Computed values

Calculations on Cu₂Ga₂S₅ [P6₃/mmc] with rev-vdW-DF2 yield a volume per atom of 18.7 Å3/atom. With LAK, we obtain for MgLa₂VO₆ [R3̄] a net magnetization of 0.10 μ_B/atom. Calculations on AgCuAlInS4 [I-4] with HSE06 yield a calculated minimum direct band gap of 1.739 eV. Calculations on a sheet of WMo2S6 with HSE06 yield an a-axis length of 5.463 Å, a mean nearest-neighbor separation of 2.391 Å, an out-of-plane distance between the outermost atoms of 3.100 Å, a shortest center-to-vertex distance in the Mo coordination polyhedron of 2.392 Å and a longest Mo–neighbour distance in the first coordination sphere of 2.392 Å. Calculations on MoCo₂CuAl₄ [R3̄m] with MACE-MPA-0 (machine-learned potential) yield a single-crystal elastic constant C44 of 57.18 GPa, a Voigt-Reuss-Hill Poisson ratio ν_VRH of 0.342, a polycrystalline P-wave velocity of 6.258 km/s, a transverse elastic wave velocity in the polycrystal of 3.064 km/s and a Debye temperature derived from elastic moduli of 438.3 K. Calculations on LaAu₄Ga₃ [P4/mmm] with PBEsol yield a volume per atom of 19.6 Å3/atom. With rev-vdW-DF2, we obtain for NbPt₄S₆Se₄ [P3m1] (uniaxial [112̄0] strain of +0.8%) a calculated band gap E_g of 0.00 eV. Calculations on BaVAs₂O₈ [C2/m] ((001) biaxial strain, ε = -0.5%) with HSE06 yield a net magnetization of 0.08 μ_B/atom.